DFT results

| Compound | Space group | Case | lab value | Method | Remark | Result |
|---|---|---|---|---|---|---|
| TaN | P-6m2 | - | TaN (phase not stated): formation enthalpy -58.2 kcal/mol (298 K) | r²SCAN+rVV10 on rescaled r²SCAN geometries | - | energy of formation -1.39 eV/atom |
| isolated neutral Sn–W diatomic system | - | lowest electronic state found, head-on collision, by centre-of-mass energy | - | scalar-relativistic Hartree-Fock | not checked against measurements; lacks spin-orbit coupling, which matters here | distance of closest approach (at 1 eV) 2.302 Å; distance of closest approach (at 3 eV) 2.112 Å; distance of closest approach (at 10 eV) 1.840 Å; distance of closest approach (at 30 eV) 1.568 Å; distance of closest approach (at 100 eV) 1.259 Å |
| Ag | Fm-3m, No. 225 | In-Rh pair (In on Ag's site and Rh on Ag's site), 108-site supercell, 5.05 Å apart, on lattice sites 5.03 Å apart, sharing 2 host neighbours | - | RPBE on rescaled r²SCAN geometries | the same calculation in r2SCAN missed its lab check on indium's pairs in Cu and Ag; may not be converged with the k-mesh | binding energy (positive if they attract) -0.020 eV |
| gaseous SiEtCl2 | - | name: dichloro(ethyl)silicon | - | B2GP-PLYP-D3(BJ)//ωB97X-D3(BJ) | not checked against measurements | vertical ionization energy 8.27 eV; adiabatic ionization energy 7.12 eV; vertical electron affinity 1.21 eV; anion vertical detachment energy 2.83 eV |
| VSi2 | P6222, No. 180 | free-standing 0.35 nm thick (10-10) film, 5 atomic layers, both faces Si-terminated and cut 0.64 Å above the next Si layer | - | DFT-r2SCAN | not checked against measurements; magnetic here, unlike the bulk, perhaps spuriously | excess energy over the bulk crystal (0 K, surplus atoms referred to diamond Si) 0.762 eV/atom; excess energy per nominal surface area (0 K, surplus atoms referred to diamond Si) 1.70 J/m² |
| the reaction NH3* → NH2* + H* on Ru(0001) precovered with 1.3 (EtCp) per nm² | - | 1.59 nm² cell | - | RPBE//rev-vdW-DF2 | not checked against measurements | reaction energy (each species adsorbed separately) -0.06 eV |
| InGaZnO4 (amorphous, low density, 4.75 g/cm³) | - | O atom (bonded to 2 Ga and 1 Zn; 3.76 Å from the defect) at interstitial H (charge -1; as a hydroxyl; nearest metals Zn at 2.5 Å, In at 2.7 Å, In at 2.7 Å, Ga at 2.9 Å and Ga at 3.6 Å) | - | DFT-r2SCAN | not checked against measurements; a learned potential made the glass; it may ionize in a larger cell; metals trap two of the electrons, and in HSE06 such forms are almost never as stable as charge +1; without the cell's charged background, about 0.2 eV higher per unit of positive charge; with the core hole its sign may differ | initial-state O 1s binding-energy shift (relative to its element's mean in the defect-free film) 0.03 eV; initial-state O 1s binding-energy shift (relative to the same atom without the defect) -0.07 eV |
| oxygen interstitial defect in a-Ga-Zn-O, Ga/Zn = 1/5 | - | charge -2, as an oxide ion, with O bonded to Ga at 1.85 Å, Ga at 1.88 Å, Zn at 1.96 Å | - | DFT-r2SCAN | a learned potential made the glass | highest harmonic wavenumber of the defect's atoms, with the host held 644 cm-1; Bader charge of that O -1.33 e |
| LuGe2 | Cmcm | - | - | r²SCAN+SOC | not checked against measurements | squared Drude plasma energy (along a) 36.1 eV²; squared Drude plasma energy (along b) 15.2 eV²; squared Drude plasma energy (along c) 47.2 eV² |
| gaseous GeMeCl | - | name: chloro(methyl)germanium | - | ωB97M-V without VV10//ωB97X-D3(BJ) | - | dipole moment 2.35 D |
| Pb-substituted polar orthorhombic HfO2 with Pb on 9.38% of cation sites and 4.69% of the O sites vacant to compensate it | - | stress-free, one quasi-random Hf29Pb3O61 cell, single domain, axis 1 the long one and 3 along the polarization as counted from fluorite | - | DFT-HSE06 | not checked against measurements | elastic constant C44 81 GPa; elastic constant C55 62 GPa; elastic constant C66 91 GPa |
| elementary step RhCl(CO)2* + B* ⟶ Rh(CO)2* + BCl* on B-precovered Rh(111) at 23.8 B per nm² | - | 1.01 nm² cell | - | rev-vdW-DF2 | this method missed its lab check on clean surfaces' barriers; the layer has a lower arrangement that the search missed; the barrier may be too high, as the path starts above the reactants' lowest state; the surface itself rearranges; the layer rearranges into a lower form than its reference | energy of the transition state less that on the clean surface, both relative to the gas 0.40 eV |
| InH2(NH2)⁻(g) → InH(NH2)⁻(g) + H(g) | - | - | - | ωB97M-V//ωB97X-D3(BJ) | not checked against measurements; a structure keeps a stray imaginary mode | dissociation energy at 0 K 1.87 eV |
| AlCl3F on Al-terminated Al3Ti(110) | - | - | - | r²SCAN+rVV10//rev-vdW-DF2 | the same calculation in rev-vdW-DF2 missed its lab check; some starts fell apart, so it may be short-lived | formation energy (against Al(s), HCl(g), HF(g) and H2(g)) -6.84 eV |
| InP | F-43m, No. 216 | ordered alloy with Ga on 1 of 8 In sites, neutral In7GaP8 cell of symmetry F-43m, in shear on (111) along [11-2], other stresses relaxed | - | DFT-r2SCAN | - | distance between the In-P neighbours that the load stretches most (at 17.5% shear strain) 2.619 Å; distance between the In-P neighbours that the load stretches most (at 21% shear strain) 2.629 Å; distance between the In-P neighbours that the load stretches most (at 24.5% shear strain) 2.640 Å; distance between the In-P neighbours that the load stretches most (at 28% shear strain) 2.652 Å; distance between the In-P neighbours that the load stretches most (at 31.5% shear strain) 2.667 Å; distance between the In-P neighbours that the load stretches most (at 35% shear strain) 2.684 Å |
| ZrCp(NMe2)3 adsorbed on hydroxylated monoclinic ZrO2(-111), with 4.5 bridging OH per nm² | - | coverage 0.75 per nm², intact | - | RPBE-D3//r²SCAN+rVV10 | not checked against measurements | adsorption energy (negative if bound) -1.38 eV |
| gas-phase dissociative electron attachment e⁻ + As(tBu) → As + tBu⁻ | - | - | - | B2GP-PLYP-D3(BJ)//ωB97X-D3(BJ) | not checked against measurements | thermochemical threshold energy at 0 K 2.19 eV |
| substitutional Ru on the Al site at the Σ5(310)[001] symmetric tilt grain boundary of CsCl-type RuAl | - | 1.18 solute atoms per nm² | - | RPBE | not checked against measurements | segregation energy from the same sort of site in bulk RuAl (negative if bound) (most stable site) -0.65 eV |
| gaseous AlCl2(OSiH3) | - | name: dichloro(siloxo)aluminium | - | B2GP-PLYP-D3(BJ)//ωB97X-D3(BJ) | not checked against measurements | vertical ionization energy 11.55 eV; adiabatic ionization energy 10.72 eV; adiabatic electron affinity 1.09 eV; anion vertical detachment energy 2.50 eV |
| dried a-SiO2 with strained, exposed Si sites and 1.4 free OH/nm² | - | reaction O-H* + PCl3 → O-PCl2* + HCl, 1.45 nm² cell, gas at 10 Pa | - | transition-state theory on ωB97M-V//r²SCAN+rVV10 | r2SCAN+rVV10 missed its lab check on sticking probabilities; one patch of a glass that a learned potential made; the slab has a lower form; with estimated vibrations | log10 of the rate constant of the reaction from the adsorbed state in s⁻¹ (250 °C) -3.2 |
| TiN | Fm-3m, No. 225 | free-standing 0.79 nm diameter [111] nanowire, 38 atoms per repeat, as Ti19N19 | - | DFT-r2SCAN | magnetic here, unlike the bulk, perhaps spuriously | density of states at the Fermi level 0.315 states/(eV atom) |
| amorphous In-Ga-Zn oxide (In:Ga:Zn = 4:1:1) | - | O atom (bonded to 3 In; 3.86 Å from the defect) at interstitial H (charge +1; as a hydroxyl; nearest metals Zn at 2.5 Å, In at 2.6 Å, Ga at 2.6 Å, In at 2.7 Å and In at 3.0 Å) | - | LAK on r²SCAN geometries | such values missed their lab check; a learned potential made the glass; the sign means little, as η is near 1 | quadrupole coupling C_Q of ¹⁷O 4.70 MHz |
| an O vacancy holding one H in amorphous In2O3 | - | charge +1, with H bonded to In at 1.83 Å, In at 2.20 Å, and 2.83 Å from the nearest O | - | DFT-r2SCAN | a learned potential made the glass; this method's wavenumbers just missed their lab check | highest harmonic wavenumber of H 1432 cm-1; Bader charge of H -0.42 e |
| Si–Ge bond oxidation in Si(GeH3)(OH)2-GeH3 (SiGe cluster model) by aqueous Cl2 | - | 3 further explicit waters, etchant at 1 mol/L, one-step oxidation | - | r²SCAN-D4/SMD//B3LYP-D4 | this method missed its lab check; ωB97M-V's barriers for Ge and SiGe are far above those from measured etch rates | Gibbs energy barrier at 25 °C (largest rise from the reactants or any minimum reached first) 41.1 kJ/mol; log10 of the Eyring rate per bond in s⁻¹ (25 °C, 1 mol/L of etchant) 5.6 |